| Compound | Space group | Method | Result |
|---|---|---|---|
| MgSe | Cmcm | r²SCAN | binding energy of a hydrogen-like donor 25.1 meV; orbital radius of a hydrogen-like donor 19.2 Å; static permittivity that screens a point charge 14.7 |
| Ni12Cu2Al13Ge2 | P-3m1 | r²SCAN | energy of formation -0.53 eV per atom |
| Mo3O12Yb2 | P-421m | HSE | computed least direct gap 4.63 eV; computed band gap with spin-orbit coupling 4.39 eV |
| epsilon-Fe2N-type divanadium carbide (10-11) | - | r²SCAN | surface energy 3.08 J/m² |
| AgO4V | C2/c | r²SCAN | density 4.00 g/cm³; energy above competing phases 154 meV/atom; cohesive energy 4.55 eV/atom |
| Ba4Pt3Si20 | Pm-3n | r²SCAN | computed band gap 0.00 eV |
| Fe4MnPSe4 | P2/c | r²SCAN | computed least direct gap 0.51 eV |
| Ge6In14S28Te | P-1 | r²SCAN | volume 23.5 Å³ per atom |
| Mg5O7Zn2 | C2/m | r²SCAN | volume 9.4 Å³ per atom |
| F6TiTl2 | R-3m | r²SCAN | density 6.18 g/cm³; cohesive energy 4.55 eV/atom |
| CsN4O2Pa3 | P-3m1 | r²SCAN | density 9.52 g/cm³; energy above competing phases 24 meV/atom; cohesive energy 6.78 eV/atom |
| Ru6SiW | P-6m2 | r²SCAN, from the Fermi surface | mean plasma frequency 3.32 eV |